Relaxed structures from a DFT study of Pt on Ge's site at the Lomer edge dislocation in Ge (Fd-3m)

They can include metastable forms and reference structures, such as a clean host or a free molecule. Learned potentials proposed many of the starting structures, and made any amorphous part.

The defect in the dipole's cell (Ge559Pt), relaxed in r2SCAN:
560
Lattice="19.962 -20.1924 -2.0262 19.9653 20.1924 1.9898 0 0 16.0607" pbc="T T T"
Ge 20.043 -18.037 -0.017
Ge 18.166 -16.551 -0.016
Ge 22.148 -16.592 -0.021
Ge 20.483 -12.272 -0.02
Ge 24.497 -12.272 -0.024
Ge 16.584 -12.207 -0.011
Ge 12.65 -12.088 -0.013
Ge 10.644 -10.76 -0.006
Ge 14.656 -10.767 -0.014
Ge 18.556 -10.79 -0.015
Ge 22.494 -10.822 -0.023
Ge 26.567 -10.848 -0.027
Ge 8.647 -6.775 -0.012
Ge 12.641 -6.774 -0.015
Ge 16.514 -6.612 -0.02
Ge 20.392 -6.491 -0.021
Ge 24.426 -6.449 -0.026
Ge 28.558 -6.303 -0.028
Ge 32.66 -6.304 -0.031
Ge 10.643 -5.476 -0.012
Ge 6.784 -5.266 -0.01
Ge 14.504 -5.266 -0.014
Ge 18.351 -5.06 -0.021
Ge 22.333 -5.033 -0.022
Ge 26.399 -4.952 -0.028
Ge 34.817 -4.952 -0.034
Ge 30.608 -4.769 -0.03
Ge 9.398 -1.31 -0.01
Ge 11.891 -1.31 -0.011
Ge 5.633 -0.821 -0.005
Ge 15.655 -0.82 -0.017
Ge 1.599 -0.745 -0.004
Ge 19.689 -0.744 -0.02
Ge 23.732 -0.688 -0.024
Ge 37.486 -0.688 -0.038
Ge 27.841 -0.521 -0.032
Ge 33.379 -0.524 -0.035
Ge 19.684 -19.446 1.99
Ge 22.331 -15.157 1.987
Ge 18.352 -15.132 1.991
Ge 20.391 -13.698 1.988
Ge 24.422 -13.738 1.984
Ge 16.516 -13.58 1.995
Ge 10.644 -9.422 1.999
Ge 14.661 -9.42 1.99
Ge 18.558 -9.396 1.992
Ge 22.497 -9.368 1.984
Ge 26.569 -9.343 1.981
Ge 30.608 -9.334 1.978
Ge 8.631 -8.1 1.999
Ge 12.656 -8.099 1.996
Ge 16.586 -7.976 1.991
Ge 20.486 -7.917 1.988
Ge 24.498 -7.919 1.981
Ge 28.582 -7.826 1.978
Ge 10.644 -4.174 1.996
Ge 6.87 -3.904 1.997
Ge 14.42 -3.903 1.994
Ge 18.169 -3.642 1.988
Ge 22.155 -3.597 1.984
Ge 26.271 -3.485 1.976
Ge 34.947 -3.488 1.972
Ge 30.609 -3.233 1.978
Ge 8.872 -2.598 1.997
Ge 12.416 -2.6 1.996
Ge 5.191 -2.219 2.002
Ge 16.097 -2.218 1.991
Ge 20.047 -2.155 1.988
Ge 24.07 -2.107 1.984
Ge 37.146 -2.107 1.97
Ge 28.243 -1.957 1.975
Ge 32.974 -1.96 1.971
Ge 8.273 1.971 2.001
Ge 13.017 1.971 1.995
Ge 4.102 2.112 2.005
Ge 17.188 2.113 1.991
Ge 21.21 2.155 1.988
Ge 25.162 2.221 1.989
Ge 36.057 2.222 1.978
Ge 28.835 2.594 2.007
Ge 32.386 2.591 2.01
Ge 10.644 3.239 1.998
Ge 6.3 3.496 2.001
Ge 14.988 3.495 1.995
Ge 19.103 3.601 1.99
Ge 23.087 3.641 1.988
Ge 26.837 3.907 1.985
Ge 34.381 3.908 1.981
Ge 8.619 7.827 1.999
Ge 12.672 7.827 1.996
Ge 16.757 7.92 1.992
Ge 20.772 7.919 1.987
Ge 24.671 7.984 1.986
Ge 28.61 8.097 1.974
Ge 10.645 9.335 1.997
Ge 14.686 9.344 1.994
Ge 18.759 9.368 1.99
Ge 22.698 9.402 1.986
Ge 26.601 9.419 1.978
Ge 24.74 13.58 1.977
Ge 16.829 13.743 1.992
Ge 20.862 13.701 1.988
Ge 22.902 15.132 1.983
Ge 18.92 15.16 1.989
Ge 30.61 4.152 2.16
Ge 20.046 -18.036 3.997
Ge 18.169 -16.55 3.997
Ge 22.151 -16.591 3.994
Ge 20.487 -12.27 3.997
Ge 24.499 -12.271 3.991
Ge 16.586 -12.208 4.002
Ge 12.669 -12.066 4.004
Ge 10.643 -10.759 4.005
Ge 18.559 -10.79 4
Ge 22.497 -10.819 3.993
Ge 26.568 -10.847 3.989
Ge 14.67 -10.75 4.003
Ge 8.646 -6.77 4.007
Ge 12.642 -6.768 4.003
Ge 16.515 -6.609 4.002
Ge 20.393 -6.49 3.994
Ge 24.425 -6.451 3.987
Ge 28.557 -6.307 3.986
Ge 32.66 -6.308 3.983
Ge 10.643 -5.473 4.005
Ge 6.782 -5.263 4.007
Ge 14.506 -5.262 4.003
Ge 18.352 -5.057 3.998
Ge 22.333 -5.032 3.993
Ge 26.399 -4.955 3.984
Ge 34.818 -4.957 3.979
Ge 30.608 -4.776 3.983
Ge 9.398 -1.312 4.006
Ge 11.89 -1.312 4.005
Ge 5.636 -0.823 4.011
Ge 15.652 -0.822 4
Ge 1.606 -0.749 4.013
Ge 19.684 -0.749 3.998
Ge 23.725 -0.695 3.995
Ge 37.494 -0.694 3.981
Ge 27.822 -0.57 3.997
Ge 33.397 -0.57 3.992
Ge 7.864 0.554 4.009
Ge 13.423 0.555 4.002
Ge 3.76 0.693 4.013
Ge 17.528 0.695 3.998
Ge 21.568 0.746 3.995
Ge 25.601 0.819 3.994
Ge 35.618 0.821 3.984
Ge 29.359 1.286 3.998
Ge 31.859 1.285 4.001
Ge 10.645 4.776 4.005
Ge 6.434 4.958 4.009
Ge 14.857 4.958 4.002
Ge 18.922 5.036 3.997
Ge 22.902 5.06 3.995
Ge 26.749 5.268 3.991
Ge 34.47 5.269 3.988
Ge 8.592 6.308 4.006
Ge 12.697 6.308 4.004
Ge 16.829 6.453 4
Ge 20.862 6.494 3.997
Ge 24.737 6.612 3.992
Ge 28.604 6.787 3.995
Ge 32.615 6.789 3.994
Ge 14.686 10.849 4.001
Ge 18.758 10.822 3.998
Ge 22.696 10.797 3.992
Ge 26.595 10.768 3.984
Ge 24.669 12.214 3.986
Ge 16.755 12.272 3.998
Ge 20.766 12.274 3.995
Ge 12.671 12.366 4.002
Ge 19.1 16.595 3.996
Ge 23.084 16.551 3.992
Ge 21.206 18.038 3.993
Ge 30.611 5.513 4.071
Ge 19.683 -19.445 6.004
Ge 22.331 -15.157 6.002
Ge 18.352 -15.132 6.005
Ge 20.391 -13.698 6.003
Ge 24.422 -13.738 5.999
Ge 16.515 -13.58 6.008
Ge 10.644 -9.421 6.011
Ge 14.659 -9.422 6.017
Ge 18.558 -9.395 6.007
Ge 22.498 -9.366 6.001
Ge 26.569 -9.343 5.998
Ge 30.608 -9.334 5.995
Ge 8.63 -8.1 6.015
Ge 12.656 -8.098 6.011
Ge 16.585 -7.977 6.014
Ge 20.487 -7.916 6.004
Ge 24.5 -7.916 5.999
Ge 28.581 -7.826 5.996
Ge 10.644 -4.174 6.014
Ge 6.87 -3.904 6.016
Ge 14.419 -3.904 6.013
Ge 18.168 -3.643 6.007
Ge 22.152 -3.601 6.002
Ge 26.262 -3.504 5.997
Ge 34.957 -3.504 5.992
Ge 30.61 -3.249 5.994
Ge 8.872 -2.599 6.014
Ge 12.416 -2.6 6.013
Ge 5.192 -2.22 6.019
Ge 16.096 -2.219 6.008
Ge 20.045 -2.156 6.006
Ge 24.067 -2.114 6.001
Ge 37.149 -2.113 5.988
Ge 28.234 -1.991 5.997
Ge 32.983 -1.991 5.992
Ge 8.274 1.971 6.016
Ge 13.016 1.971 6.009
Ge 4.104 2.112 6.02
Ge 17.186 2.113 6.006
Ge 21.207 2.156 6.002
Ge 25.158 2.219 6
Ge 36.061 2.22 5.99
Ge 28.833 2.593 5.993
Ge 32.385 2.592 5.995
Ge 10.643 3.24 6.013
Ge 6.302 3.496 6.016
Ge 14.986 3.496 6.01
Ge 19.101 3.602 6.005
Ge 23.083 3.641 6.002
Ge 26.834 3.904 5.996
Ge 34.383 3.905 5.993
Ge 30.609 4.158 5.996
Ge 8.62 7.828 6.014
Ge 12.672 7.828 6.012
Ge 16.755 7.921 6.008
Ge 20.767 7.922 6.003
Ge 24.666 7.984 5.998
Ge 28.585 8.125 5.995
Ge 10.645 9.336 6.013
Ge 14.684 9.345 6.01
Ge 18.755 9.372 6.007
Ge 22.694 9.403 6
Ge 26.582 9.441 5.998
Ge 24.739 13.583 5.997
Ge 16.83 13.74 6.006
Ge 20.861 13.702 6.003
Ge 22.901 15.134 6
Ge 18.92 15.161 6.004
Ge 30.61 5.513 7.92
Ge 20.043 -18.036 8.011
Ge 18.165 -16.551 8.011
Ge 22.148 -16.591 8.009
Ge 20.483 -12.271 8.012
Ge 24.496 -12.271 8.007
Ge 16.583 -12.207 8.013
Ge 12.645 -12.094 8.025
Ge 10.643 -10.76 8.016
Ge 14.652 -10.771 8.022
Ge 18.556 -10.79 8.014
Ge 22.494 -10.821 8.009
Ge 26.566 -10.848 8.006
Ge 8.647 -6.775 8.026
Ge 12.641 -6.773 8.022
Ge 16.514 -6.612 8.024
Ge 20.392 -6.491 8.013
Ge 24.425 -6.451 8.01
Ge 28.557 -6.307 8.005
Ge 32.661 -6.307 8.002
Ge 10.643 -5.475 8.023
Ge 6.784 -5.266 8.024
Ge 14.504 -5.266 8.021
Ge 18.351 -5.059 8.018
Ge 22.333 -5.033 8.012
Ge 26.398 -4.957 8.01
Ge 34.818 -4.956 8.005
Ge 30.608 -4.776 8.006
Ge 9.398 -1.311 8.021
Ge 11.89 -1.311 8.021
Ge 5.635 -0.822 8.027
Ge 15.652 -0.821 8.015
Ge 1.605 -0.748 8.028
Ge 19.684 -0.747 8.013
Ge 23.725 -0.695 8.008
Ge 37.494 -0.693 7.994
Ge 27.822 -0.571 7.997
Ge 33.397 -0.569 7.992
Ge 7.864 0.555 8.024
Ge 13.424 0.556 8.017
Ge 3.76 0.694 8.028
Ge 17.528 0.695 8.013
Ge 21.568 0.747 8.009
Ge 25.601 0.819 8.005
Ge 35.617 0.821 7.995
Ge 29.358 1.285 7.988
Ge 31.859 1.286 7.99
Ge 10.645 4.776 8.021
Ge 6.434 4.958 8.024
Ge 14.856 4.958 8.017
Ge 18.922 5.036 8.013
Ge 22.902 5.06 8.009
Ge 26.748 5.269 8.001
Ge 34.469 5.269 7.998
Ge 8.592 6.309 8.022
Ge 12.697 6.308 8.019
Ge 16.829 6.454 8.016
Ge 20.862 6.494 8.011
Ge 24.736 6.612 8.004
Ge 28.603 6.787 7.996
Ge 32.614 6.788 7.994
Ge 14.686 10.85 8.018
Ge 18.756 10.825 8.015
Ge 22.695 10.798 8.008
Ge 26.592 10.772 8.01
Ge 24.667 12.217 8.009
Ge 16.753 12.276 8.017
Ge 20.765 12.276 8.011
Ge 12.671 12.367 8.019
Ge 23.086 16.548 8.011
Ge 19.103 16.592 8.014
Ge 21.209 18.035 8.011
Ge 30.608 4.152 9.832
Ge 19.675 -19.443 10.019
Ge 22.325 -15.158 10.018
Ge 18.341 -15.133 10.02
Ge 20.384 -13.701 10.02
Ge 24.418 -13.739 10.015
Ge 16.512 -13.577 10.019
Ge 10.644 -9.435 10.032
Ge 14.651 -9.441 10.035
Ge 18.555 -9.399 10.023
Ge 22.495 -9.368 10.017
Ge 26.568 -9.343 10.014
Ge 30.608 -9.334 10.01
Ge 8.633 -8.109 10.032
Ge 12.653 -8.108 10.028
Ge 16.576 -7.99 10.029
Ge 20.484 -7.919 10.02
Ge 24.498 -7.919 10.016
Ge 28.581 -7.826 10.013
Ge 10.644 -4.173 10.029
Ge 6.87 -3.903 10.031
Ge 14.419 -3.903 10.028
Ge 18.171 -3.639 10.023
Ge 22.155 -3.597 10.019
Ge 26.271 -3.487 10.017
Ge 34.947 -3.486 10.013
Ge 30.61 -3.232 10.011
Ge 8.872 -2.597 10.029
Ge 12.416 -2.599 10.028
Ge 5.192 -2.219 10.034
Ge 16.097 -2.218 10.023
Ge 20.048 -2.153 10.022
Ge 24.071 -2.108 10.019
Ge 37.146 -2.106 10.005
Ge 28.243 -1.96 10.018
Ge 32.974 -1.957 10.014
Ge 8.273 1.972 10.031
Ge 13.017 1.972 10.025
Ge 4.102 2.113 10.036
Ge 17.188 2.113 10.021
Ge 21.21 2.156 10.017
Ge 25.161 2.22 10.011
Ge 36.056 2.222 10.001
Ge 28.833 2.593 9.978
Ge 32.384 2.592 9.983
Ge 10.643 3.24 10.028
Ge 6.3 3.496 10.031
Ge 14.988 3.496 10.025
Ge 19.103 3.601 10.021
Ge 23.086 3.642 10.016
Ge 26.835 3.907 10.008
Ge 34.379 3.907 10.005
Ge 8.619 7.828 10.03
Ge 12.672 7.828 10.027
Ge 16.756 7.921 10.024
Ge 20.77 7.921 10.019
Ge 24.668 7.985 10.01
Ge 28.604 8.103 10.012
Ge 10.645 9.336 10.029
Ge 14.685 9.345 10.026
Ge 18.758 9.37 10.023
Ge 22.696 9.403 10.014
Ge 26.597 9.423 10.014
Ge 24.74 13.581 10.021
Ge 16.83 13.741 10.028
Ge 20.862 13.702 10.022
Ge 22.902 15.132 10.021
Ge 18.92 15.16 10.023
Ge 30.599 5.321 11.846
Ge 20.006 -18.031 12.027
Ge 22.127 -16.592 12.025
Ge 18.117 -16.546 12.028
Ge 20.481 -12.272 12.027
Ge 24.496 -12.271 12.022
Ge 16.579 -12.214 12.032
Ge 12.625 -12.145 12.034
Ge 14.629 -10.803 12.033
Ge 18.551 -10.794 12.03
Ge 22.492 -10.822 12.024
Ge 26.566 -10.848 12.02
Ge 8.648 -6.775 12.037
Ge 12.64 -6.774 12.034
Ge 16.514 -6.612 12.032
Ge 20.392 -6.491 12.026
Ge 24.426 -6.449 12.023
Ge 28.558 -6.303 12.019
Ge 32.66 -6.304 12.017
Ge 10.643 -5.476 12.036
Ge 6.785 -5.266 12.038
Ge 14.504 -5.266 12.034
Ge 18.351 -5.059 12.029
Ge 22.333 -5.033 12.025
Ge 26.399 -4.952 12.023
Ge 34.817 -4.952 12.016
Ge 30.608 -4.769 12.019
Ge 9.398 -1.309 12.036
Ge 11.891 -1.31 12.036
Ge 5.634 -0.82 12.042
Ge 15.655 -0.82 12.031
Ge 1.6 -0.743 12.045
Ge 19.69 -0.744 12.029
Ge 23.732 -0.689 12.026
Ge 37.486 -0.687 12.013
Ge 27.84 -0.525 12.024
Ge 33.379 -0.521 12.021
Ge 7.863 0.556 12.039
Ge 13.425 0.556 12.032
Ge 3.756 0.695 12.043
Ge 17.532 0.696 12.028
Ge 21.577 0.749 12.024
Ge 25.612 0.825 12.018
Ge 35.608 0.828 12.009
Ge 29.373 1.352 12.011
Ge 31.844 1.356 12.018
Ge 10.645 4.777 12.035
Ge 6.431 4.958 12.04
Ge 14.858 4.958 12.033
Ge 18.926 5.035 12.029
Ge 22.908 5.058 12.024
Ge 26.751 5.284 12.007
Ge 34.462 5.283 12.004
Ge 8.591 6.308 12.038
Ge 12.697 6.308 12.035
Ge 16.832 6.453 12.032
Ge 20.867 6.492 12.028
Ge 24.736 6.615 12.016
Ge 28.659 6.731 12
Ge 32.549 6.724 12.004
Ge 26.603 10.75 12.03
Ge 14.686 10.849 12.034
Ge 18.759 10.823 12.031
Ge 22.699 10.794 12.024
Ge 24.678 12.202 12.026
Ge 16.756 12.273 12.034
Ge 20.769 12.273 12.027
Ge 12.672 12.367 12.036
Ge 19.1 16.596 12.031
Ge 23.084 16.553 12.028
Ge 21.205 18.039 12.027
Ge 19.674 -19.444 14.035
Ge 22.327 -15.158 14.032
Ge 18.345 -15.133 14.037
Ge 20.386 -13.701 14.033
Ge 24.419 -13.739 14.029
Ge 16.516 -13.577 14.044
Ge 10.645 -9.435 14.039
Ge 14.651 -9.441 14.031
Ge 18.555 -9.399 14.037
Ge 22.496 -9.368 14.031
Ge 26.568 -9.342 14.027
Ge 30.608 -9.333 14.025
Ge 8.634 -8.109 14.043
Ge 12.654 -8.108 14.039
Ge 16.576 -7.99 14.034
Ge 20.484 -7.919 14.034
Ge 24.498 -7.918 14.029
Ge 28.582 -7.824 14.026
Ge 10.644 -4.173 14.042
Ge 6.871 -3.904 14.044
Ge 14.419 -3.903 14.041
Ge 18.171 -3.64 14.034
Ge 22.155 -3.598 14.032
Ge 26.272 -3.483 14.028
Ge 34.946 -3.484 14.022
Ge 30.61 -3.227 14.025
Ge 8.872 -2.598 14.043
Ge 12.416 -2.599 14.043
Ge 5.192 -2.22 14.048
Ge 16.097 -2.218 14.037
Ge 20.048 -2.154 14.035
Ge 24.07 -2.109 14.032
Ge 37.146 -2.108 14.018
Ge 28.241 -1.951 14.028
Ge 32.976 -1.952 14.022
Ge 8.269 1.972 14.047
Ge 13.021 1.971 14.04
Ge 17.203 2.114 14.036
Ge 21.248 2.16 14.033
Ge 25.238 2.227 14.029
Ge 35.981 2.23 14.021
Ge 28.979 2.717 14.018
Ge 32.238 2.718 14.03
Ge 10.643 3.241 14.043
Ge 6.293 3.496 14.047
Ge 14.995 3.495 14.04
Ge 19.126 3.6 14.035
Ge 23.137 3.645 14.032
Ge 26.907 3.95 14.025
Ge 34.311 3.951 14.024
Pt 30.608 4.449 14.027
Ge 8.619 7.828 14.045
Ge 12.673 7.828 14.042
Ge 16.758 7.92 14.039
Ge 20.773 7.92 14.034
Ge 24.674 7.978 14.029
Ge 28.63 8.047 14.026
Ge 10.645 9.335 14.044
Ge 14.686 9.344 14.041
Ge 18.76 9.369 14.038
Ge 22.702 9.399 14.031
Ge 26.624 9.387 14.028
Ge 30.609 9.413 14.025
Ge 24.74 13.58 14.029
Ge 16.829 13.743 14.041
Ge 20.862 13.701 14.035
Ge 22.902 15.132 14.032
Ge 18.921 15.16 14.036
Ge 4.087 2.114 14.05
Ge 13.425 0.556 16.047
Ge 17.532 0.696 16.044
Ge 21.576 0.748 16.041
Ge 25.611 0.826 16.041
Ge 35.607 0.826 16.031
Ge 29.374 1.357 16.032
Ge 31.845 1.353 16.037
Ge 14.859 4.957 16.047
Ge 18.928 5.034 16.042
Ge 22.912 5.057 16.04
Ge 26.757 5.282 16.046
Ge 34.466 5.284 16.043
Ge 12.698 6.307 16.049
Ge 16.833 6.452 16.045
Ge 20.869 6.49 16.041
Ge 24.741 6.614 16.041
Ge 28.67 6.722 16.045
Ge 32.56 6.733 16.049
Ge 26.603 10.75 16.026
Ge 14.686 10.85 16.048
Ge 18.759 10.823 16.045
Ge 22.699 10.794 16.038
Ge 24.678 12.202 16.032
Ge 16.755 12.273 16.046
Ge 20.769 12.273 16.041
Ge 12.672 12.368 16.049
Ge 19.1 16.595 16.044
Ge 23.084 16.552 16.039
Ge 21.205 18.038 16.04
Ge 7.862 0.555 16.055
Ge 3.755 0.694 16.058
Ge 10.645 4.776 16.052
Ge 6.432 4.958 16.054
Ge 8.591 6.308 16.052
Ge 30.622 5.321 16.208
